Calculated properties

When Fe2PtNi (Cmmm) (+1.5% biaxial strain in the (010) plane) is calculated with GGA-PBEsol, the a-axis lattice constant is 5.202 Å, the b-axis lattice constant is 7.202 Å, the c is 2.647 Å, the mass per unit volume is 12.24 g cm⁻³, the mean distance to the closest neighbouring atom is 2.586 Å and the d_min(Fe–first shell) is 2.586 Å.

We ran rigid-ion Morse (force field) on tetragonal O6SnSr2Zr (P4/mmm) (external pressure of 9 GPa) and found that its cell volume per atom is 13.3 Å³/atom.